Calculations on the Ir₄SnSb₃(001) surface in Pmm2 with r2SCAN meta-GGA yield a surface energy of 1.10 J m-2.
With r2SCAN meta-GGA, we obtain for the (0001) surface of Sc2Ti3B2C4 in P63/mmc a surface energy of 3.29 J m-2.
Calculations on the (001) surface of Na3SnGe2P3 in Cm with r2SCAN meta-GGA yield a surface energy of 0.48 J m-2.
With r²SCAN+rVV10, we obtain for La3AsP2 in P-3m1 a mass per unit volume of 5.42 g/cm3, an energy above the convex hull of competing phases of 2 meV/atom, an energy of cohesion of 5.63 eV/atom and an electronic density of states at the Fermi level N(EF) of 0.02 per eV per atom.
Calculations on Ta₄WSe₂ in I4/mmm with r²SCAN+D4 yield an E_f of -0.45 eV/atom.
Calculations on a neutral Tl vacancy in TlScW2O8 in C2/c (Tl-rich) with r2SCAN meta-GGA yield a formation energy of 2.79 eV.
With r2SCAN meta-GGA, we obtain for Sr₃AlZrTaO₉ in P3m1 an elastic shear modulus of 104 GPa and an E-modulus of 260 GPa.
With r2SCAN meta-GGA, we obtain for Hf₂Ta₄Rh₅Ir₂Sb₇ in C2 an E_f of -0.69 eV/atom.
With HSE06 hybrid DFT, we obtain for Sc₇ZrV₇O₂₉(CO₃) in Cm a mass per unit volume of 3.83 g/cm3.
With optB86b-vdW, we obtain for NiIrSb₂ in P3̄m1 a volume per atom of 18.6 Å³/atom.
With r2SCAN meta-GGA, we obtain for Pr₂Ni₂I in P6₃/mmc a mass per unit volume of 6.92 g/cm3, an energy above the convex hull of competing phases of -72 meV/atom and an electronic density of states at the Fermi level N(EF) of 0.90 per eV per atom.
With r²SCAN+rVV10, we obtain for gadolinium(II) oxide (GdO) in P3̄m1 a bulk modulus B0 of 98 GPa.
Calculations on a neutral O vacancy in Ra2MgMoO6 in Fm-3m (O-rich) with r2SCAN meta-GGA yield a formation energy of 4.71 eV.
Calculations on a Heᵢ center in t-lanthanum orthovanadate with r2SCAN meta-GGA yield a binding energy Eb of one inserted He atom of -0.68 eV, a volume change on inserting one He atom of 2.5 Å^3 and a change in the cell's net magnetic moment due to a single helium interstitial of 0.00 Bohr magnetons.
Calculations on Na₃Ga₃SiSe₈ in P4/nbm with HSE06 hybrid DFT yield a calculated band gap Eg of 2.62 eV.
With HSE06 hybrid DFT, we obtain for YSc₃O₆ in Ia3̄ an E_f of -3.70 eV/atom.
With DFT (PBEsol), we obtain for Sr₃Ga₃Ge₂NbO₁₄ in P321 a magnetic moment per atom of 0.00 μB per atom.
With a learned potential, on a structure that the potential relaxed and DFT didn't, we obtain for AgCa₃Cu₁₂O₁₆ in Fm3̄ a MLIP-relaxed volume (no DFT relaxation) of 10.55 Å³/atom, a ΔEf with both energy and relaxation from an ML potential instead of DFT of -1.160 eV/atom and a ML-potential decomposition energy (negative if stable, structure relaxed by the potential and not by DFT) of 51 meV/atom.
With r2SCAN meta-GGA, we obtain for Pd₂IrSiTe₂ in Pnma a volume per atom of 19.4 Å³/atom.
Calculations on CsTaO3 in Pbcm with HSE06 hybrid DFT yield a calculated Eg (direct) of 5.83 eV.
With r2SCAN meta-GGA, we obtain for Al7GeW12O48 in P1 an E_f of -2.51 eV/atom.
Calculations on NbAsO₄ in Pnma with r²SCAN+D4 yield an elastic shear modulus of 47 GPa and an E-modulus of 112 GPa.
With r2SCAN meta-GGA, we obtain for Ba₂Mg₁₄Pt₈Cu₂₁ in R3̄m a magnetic moment per atom of 0.00 μB per atom.
With HSE06 hybrid DFT, we obtain for Ge4Se3S in Pmn21 a volume per atom of 22.8 Å³/atom.
With r²SCAN+rVV10, we obtain for NaGdMg₂(BF₄)₈ in C2/m (remark: the magnetic order is undecided) a largest site-resolved magnetic moment of 6.85 Bohr magnetons, a magnetization of 0.16 T and an energy by which FM order is favored over the best competing order of 0.0 meV per magnetic atom.
With r²SCAN+rVV10, we obtain for Na₃Ba₄AgTe₃SeF₄ in Cm an elastic shear modulus of 21 GPa and an E-modulus of 53 GPa.
Calculations on zincblende cobalt mononitride with r2SCAN meta-GGA yield a volume per atom of 9.6 Å³/atom.
Calculations on B1 sodium fluoride with r2SCAN meta-GGA yield a calculated Eg (direct) of 7.39 eV. When it is measured, the band gap is 11.5 eV.
With HSE06 hybrid DFT, we obtain for Mg2NiW2TeO12 in P2/c an E_f of -2.02 eV/atom.
Calculations on LiCd₂AlS₄ in P2₁ with r²SCAN+rVV10 yield an E_f of -1.08 eV/atom.
With r2SCAN meta-GGA, we obtain for lithium metastannate (Li₂SnO₃) in P3₁12 a volume per atom of 9.6 Å³/atom.
Calculations on Cr₂₂VReO₇₂ in Cm with HSE06 hybrid DFT yield a calculated band gap Eg of 1.67 eV.